First-principles data

Q: What does r2SCAN meta-GGA give for a dilute O solute on B's site in FeB4 [Pnnm] (remark: with a chemical potential of 0.0 eV for the replaced atom)?
A: The solution enthalpy referenced to the pure solute element is -0.89 eV.

Q: What does r2SCAN meta-GGA give for a single copper impurity atom in L10 MnIr (remark: it replaces Ir; with a chemical potential of -0.66 eV for the replaced atom)?
A: The solution enthalpy referenced to the pure solute element is 0.02 eV.

Task: estimate the r2SCAN meta-GGA result for a single tantalum impurity atom in L10 FePd (remark: it replaces Fe; with a chemical potential of -0.02 eV for the replaced atom).
Answer: solution enthalpy referenced to the pure solute element -0.48 eV

Q: What does r2SCAN meta-GGA give for a dilute Ba solute in Al3TiN4 [Pm-3m] (remark: it replaces Al; with a chemical potential of -2.23 eV for the replaced atom)?
A: The solution enthalpy referenced to the pure solute element is 5.26 eV.